DFT results

Task: estimate the transition-state theory on optB88-vdW//r2SCAN+rVV10 result for the reaction O-H* + Ru(EtCp)2 → O-Ru(EtCp)* + EtCpH (Ru(EtCp)2 = bis(ethylcyclopentadienyl)ruthenium) at a full inhibitor layer of (dimethylamino)trimethylsilane (bound by SiMe3(NMe2) + H* → SiC3H9* + C2H7N; 2.8 per nm²), less one molecule per cell, on amorphous SiO2 with 4.1 OH per nm² (1.45 nm² cell, gas at 10 Pa) (remark: not checked against measurements; one patch of a glass that a learned potential made; the slab has a lower form; with estimated vibrations).
Answer: log10 of the rate constant of desorption of the gaseous product in s⁻¹ (250 °C) 7.8

Task: estimate the transition-state theory on optB88-vdW//r2SCAN+rVV10 result for the reaction OH* + Hhfac → hfac* + H2O (Hhfac = hexafluoroacetylacetone (enol)) on non-crystalline HfO2 with 6.7 surface OH groups per square nanometer (1.19 nm² cell, gas at 10 Pa) (remark: not checked against measurements; one patch of a glass that a learned potential made; other bonds change too).
Answer: log10 of the rate constant of desorption of the gaseous product in s⁻¹ (250 °C) 0.4